First-principles data

wurtzite InAs | r2SCAN+rVV10 | equilibrium crystal shape (ECS) flatness 1 | mean surface energy of the equilibrium morphology 0.677 J/m2; vs measured: InAs (F-43m): surface energy 0.43 J/m² (single crystal, (110) face, indentation)
inverse perovskite Sc3AlC, species: O2 | r2SCAN+rVV10 | exothermicity of the O2 uptake reaction 12.68 eV per molecule | O2 mass uptake (step 1) 13.8 %
Lu7InW8O32 (C2, #5) | r2SCAN+U | largest atom-resolved magnetic moment 0.40 μ_B | magnetisation μ0M 0.00 T | energy by which FM order is favored over the best competing order -4 meV per magnetic atom
anhydrite (CaSO4) (Cmcm) | r2SCAN0 | total magnetic moment per atom 0.00 μ_B/atom